Simulation summary

Formula	Symmetry	Case	Theory	Highest long-lived on-site d-electron moment in the paramagnetic (PM) phase [μB]	Maximum instantaneous local moment of a d shell [μB]
Ni2Fe intermetallic	#10	+5.4% shear, axes [010] and [001]	PBEsol+DMFT	2.210	2.568